Computed values

| compound | system | functional | remark | isotropic hyperfine coupling a_iso(¹H) [MHz] | smallest-magnitude principal value of the ¹H hyperfine tensor [MHz] | principal value of A(¹H) with the second-largest magnitude [MHz] | ¹H hyperfine interaction along the principal axis of strongest coupling [MHz] |
|---|---|---|---|---|---|---|---|
| amorphous InGaZnO4 of low density (5.24 g/cm³) | H atom (neighbours Zn at 1.57 Å (which has 2 O), In at 2.08 Å (4 O); nearest O at 2.75 and 2.81 Å) at an O vacancy with one H 3.8 Å away (charge 0; as H on metal; the missing O was bonded to 1 In and 2 Zn; the metals nearest to the vacant site are Zn at 1.8 Å, In at 1.9 Å, Zn at 2.1 Å, Zn at 2.5 Å and Zn at 3.2 Å) | DFT (r2SCAN) | not checked against measurements; a learned potential made the glass; this form is never the stable one in HSE06 | 4.8 | 4.0 | 4.4 | 6.1 |